Computed values

* CaPtZn2Si (Imm2): DFT (r2SCAN) C44 40.8 GPa, C55 37.0 GPa, C66 27.2 GPa
* monoclinic AlLa2N3 (C2/c): DFT (r2SCAN) bulk elastic modulus 134 GPa
* triclinic BaGaB4O8(OH)·H2O (P-1): DFT (r2SCAN) shear modulus G 24.3 GPa, modulus of elasticity in tension 64.3 GPa, transverse contraction ratio 0.32, calculated density 3.35 g cm⁻³, B 57.6 GPa, universal anisotropy index A^U 3.1
* rhombohedral VSc3O6 (R-3): r2SCAN+U cell volume per atom 11.5 Å^3/atom
* tetragonal AlZnAu2Sr (I-4m2): DFT (r2SCAN) wavelength of the dip in R(λ) 610 nm, reflectivity at the dip 66 %
* cubic GaAuTi6 (Pm-3): DFT (r2SCAN) logarithmic volume derivative of the magnetic moment 5.85, B 130 GPa
* monoclinic ThS2Cl2 (C2/m): r2SCAN+rVV10 intralayer electron effective mass 1.3 m0, electron effective mass mn* (density of states) 2.2 m0, Nc at 300 K 8.3e+19 cm⁻³, energy difference between the first and second conduction bands 0.05 eV, valence-band hole effective mass 2.4 m0, in-plane hole mass 4.5 m0
* Ti2GeC MAX phase (P63/mmc): DFT (r2SCAN) mean Bader basin volume V_Bader of Ti 9.3 Å^3, mean Bader basin volume V_Bader of Ge 21.6 Å^3, mean Bader basin volume V_Bader of C 13.1 Å^3